HSE06 on r2SCAN geometries run on In-Ga-Zn oxide (amorphous, 2:1:1 metal atomic ratio), O atom (bonded to 4 In; 2.95 Å from the defect) at an O vacancy holding two H (charge +2; as one H on metal and a hydroxyl; the missing O was bonded to 1 In, 1 Ga and 1 Zn; nearest metals Ga at 1.8 Å, Zn at 2.1 Å, In at 2.1 Å, Ga at 3.0 Å and Zn at 3.6 Å) (remark: such values missed their lab check; a learned potential made the glass; includes a lasting rearrangement of the glass) finished: ¹⁷O quadrupole coupling C_Q (eQV_zz/h) = -2.80 MHz
PBEsol ΔSCF on r2SCAN+rVV10 geometries run on clean NiSi(010) surface (indexed in Pnma with b as the shortest axis), C atom (bonded to H, C and S, and to Ni of the surface) of intact adsorbed thiophene, coverage = 0.89/nm2 (remark: not checked against measurements; the thin slab distorts; the surface is metastable, as it has a lower form) finished: core-level C 1s binding-energy shift (relative to C bonded to H, C and S in gaseous thiophene, after adding the adsorbate-free surface's work function) = -1.09 eV
r2SCAN run on CdS (space group P63mc), inversion domain boundary of the type IDB* on (10-10), under 2% tensile biaxial strain in the plane, repeated every 28 Å (remark: not checked against measurements; a shift away from the gap comes only from the repetition) finished: theoretical bandgap narrowing = -0.023 eV, valence band maximum relative to that of the perfect crystal = -0.001 eV, CBM shift relative to the perfect crystal = 0.022 eV
r2SCAN on HSE06 geometries run on 4H-SiC (space group P63mc), Mg on Si's site, 4H polytype, charge +1, spin 3/2, on the quasi-cubic site of Si, about C3v symmetry, nucleus: C with 4 Si at 1.88 to 1.90 Å, 2.93 Å from the atom with the most spin, mean of 3 alike finished: Voronoi atomic spin population ρ = 0.054 electrons
optB88-vdW//rev-vdW-DF2 run on an adlayer of atomic Mo on Mo/Si-terminated tetragonal MoSi2(110), 1.25 nm² cell (remark: not checked against measurements; at best metastable in rev-vdW-DF2) finished: mean formation energy per adsorbate under Mo-rich conditions (μ_Mo of the bulk solid) at 17.6 nm⁻² = 0.75 eV
HSE06 run on monoclinic hafnium(IV) oxide (space group P2₁/c), cadmium replacing hafnium, global-minimum configuration found for each charge state (remark: not checked against measurements) finished: charge-state -2 relaxation volume, Fermi level pinned to the valence band edge = 8.3 Å³, Ω_rel for q = -2 with E_F at the conduction-band minimum = 8.2 Å³, ∂E^f/∂ε_biax, (001) plane, tensile ε > 0, q = -2, E_F = VBM = -203 meV/%, linear coefficient of E_f(ε) for uniaxial stress in the [100] direction, ε > 0 in tension, charge state -2, ε_F at the VBM = -119 meV/%
harmonic transition-state theory on optB88-vdW//rev-vdW-DF2 run on elementary step cyclo[CH(O)CHCH₂CH₂CHCH]* + O* -> cyclo[CH(O)CHCH₂CHCHCH]* + OH* on the Ir(111) surface (remark: the same calculation in rev-vdW-DF2 missed its lab check on barriers; a lower path, on which other bonds change too, may exist) finished: log10 of the site-normalized forward rate constant in s⁻¹ at unit coverages, 200 °C = 1.7, log10 of the site-normalized forward rate constant in s⁻¹ at unit coverages, 300 °C = 3.7, log10 of the site-normalized forward rate constant in s⁻¹ at unit coverages, 400 °C = 5.2, log10 k_b (s⁻¹ per site, unit coverages) at 300 °C = 0.1
r2SCAN run on amorphous InGaZnO4, O atom (bonded to 2 In and 1 Ga; 2.81 Å from the defect) at an O vacancy holding one H (charge +1; as H on metal; the missing O was bonded to 3 In and 1 Ga; nearest metals In at 1.9 Å, In at 2.1 Å, Ga at 2.4 Å, In at 2.4 Å and Ga at 3.3 Å) (remark: not checked against measurements; a learned potential made the glass; includes a lasting rearrangement of the glass; without the cell's charged background, about 0.2 eV higher per unit of positive charge; with the core hole its sign may differ) finished: initial-state O 1s binding energy relative to the average for oxygen in the defect-free film = -0.22 eV, O 1s BE shift (initial state only, same atom, defective minus pristine) = -0.07 eV
r2SCAN run on PdAl (space group P2₁3), hop of a host Al atom into an adjacent Al vacancy, jump vector (-0.19, 0.31, 0.5) in fractional coordinates, jump length 3.01 Å (remark: not checked against measurements) finished: forward hop barrier = 1.01 eV
RPBE run on ZrB2 (space group P6/mmm), AlB2-type structure, in shear on (11-22) along [-1-123], other stresses relaxed (remark: not checked against measurements) finished: critical engineering shear strain at the stress peak = 31.5 %
transition-state theory on PBE0-D3(BJ) run on gas-phase reaction Cr(iPr-amd)3 + H2O → Cr(OH)(iPr-amd)2 + HiPr-amd, iPr-amd: N,N'-diisopropylacetamidinato (remark: not checked against measurements; the saddle lies below the separated products; the barrier from the reactants' complex may be much higher) finished: base-10 logarithm of the per-molecule reaction rate in s⁻¹ at 200 °C and p(co-reactant) = 100 Pa = -4.3, base-10 logarithm of the per-molecule reaction rate in s⁻¹ at 300 °C and p(co-reactant) = 100 Pa = -3.3, base-10 logarithm of the per-molecule reaction rate in s⁻¹ at 400 °C and p(co-reactant) = 100 Pa = -2.5
HISS run on sinoite (disilicon dinitride oxide), aluminum replacing silicon, total magnetization (μB): 2 for q = +1, 1 for q = 0 (remark: this method missed its lab check) finished: (+/0) defect level above the top of the valence band = 0.46 eV, (+/0) defect level below the bottom of the conduction band = 6.97 eV
r2SCAN+rVV10 run on zero-bias MIM junction of FE Hf₀.₅Zr₀.₅O₂(001) (Pca2_1) with Mo(110) on both sides, 8 cation planes thick, ordered alloy, bcc Mo strained to fit the film, single domain, polarization counted from cubic fluorite, with Si in place of all the outermost cations at its top interface, polarized away from the top interface, at the interface that the polarization points toward (remark: not checked against measurements; the film reconstructed here) finished: surface density of contacts between the film's Zr and the electrode's Mo = 13.9 per nm², closest Zr(film)···Mo(electrode) contact = 2.79 Å, mean interfacial bond length between film Zr and electrode Mo = 3.18 Å
optB88-vdW//rev-vdW-DF2 run on CNH₂* dissociation into NH₂* and C* on the Si-terminated Mo₃Si(110) surface (remark: the same calculation in rev-vdW-DF2 missed its lab check) finished: barrier height from the adsorbed reactant to the transition state = 1.23 eV
PBEsol on rescaled r2SCAN geometries run on Mo₃Al (space group Pm3̄n), isolated [100] nanowire with a diameter of 0.48 nm, made, 6 atoms per unit cell, composition Al₂Mo₄ (remark: not checked against measurements) finished: per-atom excess energy E_exc vs. bulk (0 K, extra atoms vs. Al metal) = 2.202 eV atom⁻¹, surface energy per nominal area at 0 K (excess atoms referenced to Al metal) = 2.85 J/m^2
CCSD(T)//ωB97X-D3(BJ) run on the gas-phase dissociative ionization e⁻ + TMDSO → (CH3)2SiHOSiH(CH2)CH3 + H⁺ + 2 e⁻, parent molecule: 1,1,3,3-tetramethyldisiloxane (remark: not checked against measurements) finished: 0 K thermochemical limit for the reaction = 17.91 eV